{"formula": "cubic CsMnF3", "sg": "Pm-3m", "xc": "r2SCAN+U", "net magnetization [Bohr magnetons per atom]": 0.00}
{"formula": "Cs2RbBiF6", "sg": "Fm-3m", "xc": "DFT (r2SCAN)", "E_form [eV per atom]": -2.82}
{"formula": "hexagonal BaO3Pd", "sg": "No. 185", "xc": "DFT (r2SCAN)", "bulk modulus [GPa]": 77}
{"formula": "CrTi3S6", "sg": "R-3", "xc": "DFT (r2SCAN)", "magnitude of e²qQ/h at the S site [MHz]": 4.85, "highest-frequency S NQR line [MHz]": 2.56}
{"formula": "CaCo2RhSi2", "sg": "Imma", "xc": "DFT (r2SCAN)", "intensity reflection coefficient at 450 nm [%]": 44, "intensity reflection coefficient at 550 nm [%]": 48, "intensity reflection coefficient at 633 nm [%]": 51, "intensity reflection coefficient at 650 nm [%]": 52}
{"formula": "tetragonal Ca3LaSi8", "sg": "No. 115", "xc": "DFT (r2SCAN)", "atomic volume [A^3/atom]": 20.9}
{"formula": "YbHgPb", "sg": "P63/mmc", "xc": "DFT (r2SCAN)", "absorption cross section per unit volume of a small sphere in water from 400 to 700 nm [μm²/μm³]": 17, "absorption cross section per unit volume of a small sphere in water from 700 to 1350 nm [μm²/μm³]": 4.5}
{"formula": "orthorhombic Au4Sb3Sn", "sg": "No. 44", "xc": "DFT (r2SCAN)", "interband imaginary permittivity ε″ at 0.5 eV": 157, "interband imaginary permittivity ε″ at 0.75 eV": 60, "interband imaginary permittivity ε″ at 1 eV": 35, "interband imaginary permittivity ε″ at 1.25 eV": 26, "interband imaginary permittivity ε″ at 1.5 eV": 22, "interband imaginary permittivity ε″ at 2 eV": 19}
{"formula": "monoclinic C15H10AgN5O4", "sg": "No. 4", "xc": "r2SCAN+rVV10", "distance between the nearest silver and nitrogen atoms [angstrom]": 2.16}
{"formula": "tetragonal CaCuGe2Pd", "sg": "No. 119", "xc": "DFT (r2SCAN)", "real part ε_1 of the complex permittivity for 633 nm light": -4.3, "optical dielectric constant (imaginary part, 633 nm)": 11}
{"formula": "SrLaMnO4", "sg": "Cmcm", "xc": "r2SCAN+U", "n(La 5d) per atom summed over filled states": 1.2, "DOS-weighted average of E − E_F over occupied La 5d states [eV]": -3.98, "n(La 4f) per atom summed over filled states": 0.2, "DOS-weighted average of E − E_F over occupied La 4f states [eV]": -3.15, "n(Mn 3d) per atom summed over filled states": 4.9, "DOS-weighted average of E − E_F over occupied Mn 3d states [eV]": -4.34}
{"formula": "Sr4Cu2Al3", "sg": "C2/m", "xc": "DFT (r2SCAN)", "mean Sr Bader volume [Å^3]": 27.8, "mean Cu Bader volume [Å^3]": 28.1, "mean Al Bader volume [Å^3]": 29.0}
{"formula": "Eu4Ir", "sg": "I41/amd", "xc": "DFT (r2SCAN)", "remark": "metallic, and in good metals electrons carry most of the heat", "κ_e at 300 K (Wiedemann–Franz, PBEsol) [W/m-K]": 9.6, "K/G": 1.79, "longitudinal speed of sound [km/s]": 2.43, "v_t [km/s]": 1.38, "average acoustic velocity [km/s]": 1.53, "θ_D [K]": 140, "lower limit of lattice thermal conductivity [W/m-K]": 0.27}
{"formula": "orthorhombic F4Mg10O14Si3", "sg": "No. 58", "xc": "DFT (r2SCAN)", "average Bader charge of Mg [e]": 1.76, "average Bader charge of Si [e]": 3.30, "average Bader charge of O [e]": -1.71, "average Bader charge of F [e]": -0.91}
{"formula": "monoclinic AsBi2La4Se", "sg": "No. 10", "xc": "r2SCAN+rVV10", "real part ε_1 of the complex permittivity for 633 nm light": 8.6, "optical dielectric constant (imaginary part, 633 nm)": 7.6}
{"formula": "Na2B2Se7", "sg": "C2/c", "xc": "DFT (r2SCAN)", "electron density-of-states effective mass [mₑ]": 1.6, "effective density of states for electrons at T = 300 K [per cm³]": 5.2e+19, "gap to the next-higher conduction band [eV]": 0.26, "m_h* [mₑ]": 1.8, "m_dh* [mₑ]": 2.3, "valence band effective density of states N_v at 300 K [per cm³]": 8.9e+19}
{"formula": "tetragonal CrGeNbO6", "sg": "No. 102", "xc": "r2SCAN+U", "n(Nb 4d) per atom summed over filled states": 2.4, "occupied Nb 4d band center relative to the valence band maximum [eV]": -4.66, "n(O 2p) per atom summed over filled states": 4.9, "occupied O 2p band center relative to the valence band maximum [eV]": -3.46}
{"formula": "monoclinic F18P2PbXe3", "sg": "No. 12", "xc": "r2SCAN+rVV10", "zz component of the Pb electric-field-gradient tensor in its principal axis system [×10²¹ V/m²]": 5.55, "(V_xx − V_yy)/V_zz at the Pb site": 0.17}
{"formula": "tetragonal InSc2Zr", "sg": "No. 123", "xc": "DFT (r2SCAN)", "bulk modulus [GPa]": 75}
{"formula": "trigonal CaF9Pb2Rb3", "sg": "No. 164", "xc": "DFT (r2SCAN)", "electron mass m* in the basal (ab) plane [mₑ]": 1.4, "electron effective mass along c [mₑ]": 1.4}
{"formula": "tetragonal CaCo2Ga2", "sg": "No. 139", "xc": "DFT (r2SCAN)", "bare Drude plasma energy [eV]": 1.74, "smallest principal value of unscreened ħω_p [eV]": 0.77, "lowest bulk plasmon energy [eV]": 13.97, "−ε′/ε″ (633 nm)": 0.13, "solar absorptivity of the opaque material [%]": 42, "daylight transmittance of a 10 nm film [%]": 25}
{"formula": "orthorhombic Ag2PtSr2", "sg": "No. 63", "xc": "DFT (r2SCAN)", "intensity reflection coefficient at 450 nm [%]": 42, "intensity reflection coefficient at 550 nm [%]": 47, "intensity reflection coefficient at 633 nm [%]": 49, "intensity reflection coefficient at 650 nm [%]": 50}
{"formula": "monoclinic Au7Ca2Ge2", "sg": "No. 12", "xc": "DFT (r2SCAN)", "Drude plasma frequency [eV]": 4.46, "√⟨v_F²⟩ [×10⁵ m/s]": 6.70, "product of resistivity and mean free path [×10⁻¹⁶ Ω m²]": 17.4, "minimum unscreened plasma frequency [eV]": 3.39, "plasma frequency along the direction where it is highest [eV]": 5.23, "product of resistivity and electron mean free path along the most favourable axis [×10⁻¹⁶ Ω m²]": 13.2}
{"formula": "tetragonal AlGa4LiTe8", "sg": "No. 111", "xc": "r2SCAN+rVV10", "distance between the nearest gallium and tellurium atoms [angstrom]": 2.60, "distance between the nearest aluminum and tellurium atoms [angstrom]": 2.64, "distance between the nearest lithium and tellurium atoms [angstrom]": 2.70}
{"formula": "rhombohedral CrV3", "sg": "No. 166", "xc": "r2SCAN + SOC", "magnetic anisotropy constant K [MJ/m³]": 0.24, "E_MCA [meV per magnetic atom]": 0.026}
{"formula": "monoclinic IrRuTe4", "sg": "No. 14", "xc": "DFT (r2SCAN)", "E_form [eV per atom]": -0.32}
{"formula": "monoclinic H6MgO16S4", "sg": "No. 14", "xc": "r2SCAN+rVV10", "n(H 1s) per atom summed over filled states": 0.4, "occupied H 1s band center relative to the valence band maximum [eV]": -8.29, "n(S 3p) per atom summed over filled states": 1.3, "occupied S 3p band center relative to the valence band maximum [eV]": -6.27, "n(O 2p) per atom summed over filled states": 4.9, "occupied O 2p band center relative to the valence band maximum [eV]": -2.90}
{"formula": "monoclinic CaNbO6Sr2", "sg": "No. 12", "xc": "DFT (r2SCAN)", "distance between the nearest niobium and oxygen atoms [angstrom]": 1.99, "distance between the nearest calcium and oxygen atoms [angstrom]": 2.28, "distance between the nearest strontium and oxygen atoms [angstrom]": 2.49}
{"formula": "monoclinic InLiSe3U", "sg": "No. 11", "xc": "r2SCAN+rVV10", "absolute value of the spin moment μ_S at the U site (SOC included) [μ_B]": 1.85}
{"formula": "tetragonal Lu2MnO2Se2", "sg": "No. 115", "xc": "DFT (r2SCAN)", "E(VB) − E(VB−1) in the spin channel of the valence-band maximum [eV]": 0.20}
{"formula": "monoclinic CsCu2F5", "sg": "No. 14", "xc": "r2SCAN+U", "ΔE_hull [meV atom⁻¹]": 0.0, "density [g/cc]": 4.79}
{"formula": "orthorhombic Ba3Ge4Pd4", "sg": "No. 71", "xc": "DFT (r2SCAN)", "Ba 5d contribution to N(E_F) in states per eV per Ba atom": 0.43, "Pd 4d contribution to N(E_F) in states per eV per Pd atom": 0.26, "Ge 4s contribution to N(E_F) in states per eV per Ge atom": 0.029, "Ge 4p contribution to N(E_F) in states per eV per Ge atom": 0.68}